AlB2 (aluminum boride) (P6/mmm) / DFT-PBEsol / c-axis resistivity scaling figure of merit (ρ0λ): 6.699 10⁻¹⁶ Ω m²
La2Cu2SbP (P-6m2), at the lattice parameters of La2Pt2SbP / DFT-r2SCAN / c-axis resistivity scaling figure of merit (ρ0λ): 24.77 10⁻¹⁶ Ω m²
Zn5Si (zinc silicide) (P-62m) / DFT-r2SCAN / c-axis resistivity scaling figure of merit (ρ0λ): 6.991 10⁻¹⁶ Ω m²
NbTa2C2 (niobium tantalum carbide) (R-3m), at the lattice parameters of NbV2C2 / DFT-PBEsol / c-axis resistivity scaling figure of merit (ρ0λ): 8.771 10⁻¹⁶ Ω m²
intermetallic HfCu2Zn (P4/mmm) / DFT-r2SCAN / c-axis resistivity scaling figure of merit (ρ0λ): 5.951 10⁻¹⁶ Ω m²
intermetallic Ag5In (P-6m2) / DFT-PBEsol / c-axis resistivity scaling figure of merit (ρ0λ): 11.68 10⁻¹⁶ Ω m²
Ni2In2SnSb (P-4m2), on the lattice of Au2In2SnSb / DFT-r2SCAN / c-axis resistivity scaling figure of merit (ρ0λ): 23.16 10⁻¹⁶ Ω m²
Y2Ag3 (I4/mmm), on the lattice of Sc2Ag3 / DFT-r2SCAN / c-axis resistivity scaling figure of merit (ρ0λ): 14.30 10⁻¹⁶ Ω m²
intermetallic CuInSn (R-3m) / DFT-PBEsol / c-axis resistivity scaling figure of merit (ρ0λ): 10.33 10⁻¹⁶ Ω m²
intermetallic AgAuSn (R-3m) / DFT-r2SCAN / c-axis resistivity scaling figure of merit (ρ0λ): 23.07 10⁻¹⁶ Ω m² / E − E(F-43m): 31.08 meV atom⁻¹
intermetallic ScTa2Ru3 (P4/mmm), at the lattice parameters of LaTa2Ru3 / DFT-PBEsol / c-axis resistivity scaling figure of merit (ρ0λ): 7.935 10⁻¹⁶ Ω m²
intermetallic CaNi3In2 (P6/mmm) / DFT-r2SCAN / c-axis resistivity scaling figure of merit (ρ0λ): 7.730 10⁻¹⁶ Ω m²